Calculated properties

Mg₃Zr₄N₇ [I4/mmm] by r2SCAN+rVV10, from the optical spectrum => plasma frequency of the conduction electrons 3.75 eV